Computed values

When Ti3Ag3S8 in R-3m is calculated with HSE06, the DOS near EF (about ±0.4 eV) is 0.247 states/eV per atom.

We ran GAM on a copper substitutional on nickel (CuNi) (next to 8 Fe and 4 Ni) in Fe3PtNi3 in I4mm (sublattice concentration 1/15) and found that its DOS near EF (about ±0.4 eV) is 0.996 states/eV per atom, its spin polarization around the Fermi energy is -66.23 %, its net spin magnetization integrated over the cell is 53.62 μB and its highest spin magnetic moment among all atomic sites is 2.926 μB.

When a neutral Ni vacancy in NiCu2Si in I-4m2 (32-atom cell, from the pure elements) is calculated with r2SCAN, the formation energy is 1.07 eV.

We ran PBEsol on a neutral Ti-on-Pd antisite in TiNbPdZn in P4mm (32-atom cell, from the pure elements) and found that its formation energy is 1.52 eV.

We ran PBEsol on KHSe3 in P-1 and found that its length of lattice vector a is 6.325 angstrom, its b-axis lattice constant is 6.420 angstrom, its unit-cell parameter c is 6.476 angstrom, its calculated density is 3.611 g cm⁻³, its average nearest-neighbor distance ⟨dNN⟩ is 2.227 angstrom and its minimum atomic pair distance r_min is 1.502 angstrom.

When an isolated sheet of TlHCl2 in P21/m (3-layer-thick film) is calculated with r2SCAN+rVV10, the VBM depth below vacuum is 7.04 eV.

When La3Bi2Te in Immm is calculated with r2SCAN, the length of lattice vector a is 4.677 angstrom, the b-axis lattice constant is 6.604 angstrom and the unit-cell parameter c is 14.01 angstrom.

When the (11-20) face of EuAl2Ge2 in P-3m1 (d_slab = 8.4 Å) is calculated with rVV10+U+SOC, the DOS near EF (about ±0.2 eV) is 0.135 states/eV per atom, the highest spin magnetic moment among all atomic sites is 6.703 μB and the largest absolute orbital contribution to an atom's magnetic moment is 0.039 μB.